First-principles data

Crystal & Space group & Theory & Remark & Energy relative to the Pm structure [meV/atom] \\
\hline
skippenite (Bi2Se2Te) & R-3m & r²SCAN & doubtful: it includes the strain energy of another functional's geometry & 12.21 \\